{"compound": "F-doped Σ5 (001) twist grain boundary of bcc Mo", "system": "interstitial site, solute coverage 2.01 atoms/nm²", "method": "r2SCAN + Landauer transport", "remark": "this method missed its lab check on pure metals' clean boundaries; may not be converged", "change in specific resistance relative to the clean grain boundary [fΩ m²]": 0.27, "resistance-area product [fΩ m²]": 1.39, "mean electron reflection probability [%]": 63.2, "Landauer conductance per unit area [×10¹⁵ S/m²]": 0.4550}